Formula; Symmetry; Case; Functional; Remark; Result
orthorhombic ZrSi2; Cmcm, no. 63; Si vacancy (VSi); r2SCAN; this method missed its lab check on diffusion in compounds; c-axis diffusion activation energy Q, E_f + Em, stoichiometric composition at 300 °C 1.47 eV
orthorhombic IrSi; Pnma, no. 62; Ir self-interstitial (Ir(i)); r2SCAN; "this method missed its lab check on diffusion in compounds; the perfect crystal would probably distort at 0 K; the crystal distorts easily, so it may depend on the cell; may not be converged with the cell's size"; total diffusion barrier along the b axis including defect formation, at stoichiometry and 300 °C 3.78 eV
orthorhombic HfSi2; Cmcm, no. 63; Si vacancy (VSi); r2SCAN; this method missed its lab check on diffusion in compounds; c-axis diffusion activation energy Q, E_f + Em, stoichiometric composition at 300 °C 0.99 eV